DFT results

crystal & case & theory & remark & segregation energy from the ninth atomic layer to the top atomic layer (a covered site) (negative if favourable) [eV] \\
\hline
H:InP(001)-2×2 & neutral O atom on P's site, each dimer carrying one hydrogen atom, supercell area 1.39 nm² & r2SCAN+rVV10 & this method missed its lab check; includes a rearrangement of the surface; the dopant has lost some of that site's bonds & -0.91 \\